| compound | space group | theory | result |
|---|---|---|---|
| triclinic C9H9NNaO7PS | P-1, #2 | r2SCAN+rVV10 | average partial charge on sulfur by Bader partitioning 0.16 e |
| Rb3Ac3PuO8 | R-3m | r2SCAN | electron mass m* in the basal (ab) plane 6.8 m_e; electron effective mass along the c axis 30 m_e |